At the r²SCAN level, LaMgAg in P-62m, no. 189 shows a resistivity times mean free path along worst axis of 21.8 ×10⁻¹⁶ Ω m².
According to r²SCAN, NbNiRu2 in P4/mmm has a resistivity times mean free path along worst axis of 8.51 ×10⁻¹⁶ Ω m².
According to r²SCAN, SbAs3 in Pmm2, no. 25 has a resistivity times mean free path along worst axis of 142 ×10⁻¹⁶ Ω m².
At the r²SCAN level, NbV2W2 in R-3m, no. 166 shows a resistivity times mean free path along worst axis of 7.62 ×10⁻¹⁶ Ω m².
At the r²SCAN level, NbPtGe in Pnma shows a resistivity times mean free path along worst axis of 23.5 ×10⁻¹⁶ Ω m².
According to r²SCAN, CrPt3Cu2 in Cmmm, no. 65 has a resistivity times mean free path along worst axis of 28.7 ×10⁻¹⁶ Ω m².
At the r2SCAN+rVV10 level, La4Sb2PN2 in C2/m, no. 12 shows a resistivity times mean free path along worst axis of 176 ×10⁻¹⁶ Ω m².
At the r2SCAN+rVV10 level, BaAg5S4 in P-1 shows a resistivity times mean free path along worst axis of 257 ×10⁻¹⁶ Ω m² and a spin polarisation of current of -37 %.
According to r²SCAN, Ta7Nb2Rh2 in P-1, no. 2 has a resistivity times mean free path along worst axis of 15.8 ×10⁻¹⁶ Ω m².
At the r²SCAN level, ScZr5Zn4 in P4/mmm shows a resistivity times mean free path along worst axis of 67.7 ×10⁻¹⁶ Ω m² and a spin polarisation of current of 17 %.
At the r²SCAN level, CaLa in P4/nmm, no. 129 shows a resistivity times mean free path along worst axis of 30.0 ×10⁻¹⁶ Ω m².
According to r²SCAN, TiTa2Rh5 in Pbam, no. 55 has a resistivity times mean free path along worst axis of 24.7 ×10⁻¹⁶ Ω m².
According to r²SCAN, SrAgIn3 in Cmcm, no. 63 has a resistivity times mean free path along worst axis of 20.6 ×10⁻¹⁶ Ω m².
At the r²SCAN level, Sc2Mg2Fe in I4/mmm, no. 139 shows a resistivity times mean free path along worst axis of 97.8 ×10⁻¹⁶ Ω m².
At the r²SCAN level, HfTa3Mn8 in P3m1 shows a resistivity times mean free path along worst axis of 46.2 ×10⁻¹⁶ Ω m² and a spin polarisation of current of 9 %.
According to r²SCAN, MgZrInAl in Pmmm, no. 47 has a resistivity times mean free path along worst axis of 21.1 ×10⁻¹⁶ Ω m².
At the r²SCAN level, Fe2Co8Rh in C2/m, no. 12 shows a resistivity times mean free path along worst axis of 11.6 ×10⁻¹⁶ Ω m² and a spin polarisation of current of 64 %.
According to r²SCAN, CaNiPdAs2 in I-4m2, no. 119 has a resistivity times mean free path along worst axis of 16.5 ×10⁻¹⁶ Ω m².
At the r²SCAN level, MgAgGa2 in C2/c shows a resistivity times mean free path along worst axis of 15.0 ×10⁻¹⁶ Ω m².
At the r²SCAN level, Ca8Mg2Pt in C2/m, no. 12 shows a resistivity times mean free path along worst axis of 22.8 ×10⁻¹⁶ Ω m².
At the r²SCAN level, Sc2MgNi2 in P4/mbm, no. 127 shows a resistivity times mean free path along worst axis of 19.2 ×10⁻¹⁶ Ω m².
At the r²SCAN level, NbRh4Ga3 in Pmma, no. 51 shows a resistivity times mean free path along worst axis of 39.7 ×10⁻¹⁶ Ω m².
According to r²SCAN, Zr3PtCu2Al3 in P-62m, no. 189 has a resistivity times mean free path along worst axis of 37.9 ×10⁻¹⁶ Ω m².
According to r²SCAN, Sc5SbSe4 in Immm has a resistivity times mean free path along worst axis of 17.4 ×10⁻¹⁶ Ω m².